orthorhombic Nd2TiO3S2 (space group #71) / r²SCAN (remark: without LO-TO splitting) / ω_max(Γ): 552 cm^-1
monoclinic KNa2B3O6 (space group #15) / r²SCAN (remark: without LO-TO splitting) / ω_max(Γ): 1564 cm^-1
NaAlO2 (space group I-42d) / r²SCAN (remark: without LO-TO splitting) / ω_max(Γ): 812 cm^-1
LuAgS2 (space group I41md) / r2SCAN+rVV10 (remark: without LO-TO splitting) / ω_max(Γ): 301 cm^-1
monoclinic NaSeO2F (space group #9) / r²SCAN (remark: without LO-TO splitting) / ω_max(Γ): 906 cm^-1
orthorhombic TlHCO2 (space group #63) / r²SCAN (remark: without LO-TO splitting) / ω_max(Γ): 2899 cm^-1
triclinic Y2Zr3O9 (space group #2) / r²SCAN (remark: without LO-TO splitting) / ω_max(Γ): 776 cm^-1
RbBF4 (space group I-42m) / r2SCAN+rVV10 (remark: without LO-TO splitting) / ω_max(Γ): 1048 cm^-1